Computed values

1. amorphous SiO2 slab bearing 4.1 OH per square nanometer of surface, band of the Si-O stretch of OH bonded to Si (mixed with the bend of OH bonded to Si; the 3rd highest in wavenumber of 3 such; one mode per cell) at the reacting site after the step O-H* + O-Ru(C5H5)* → (O)2Ru* + CpH (earlier: RuCp2 binds at O-H and loses Cp as CpH), 1.5 nm² cell: rev-vdW-DF2 (remark: such values missed their lab check in r2SCAN+rVV10; one small patch, and a learned potential made the glass; the product may have lower forms) harmonic normal-mode frequency 860 cm-1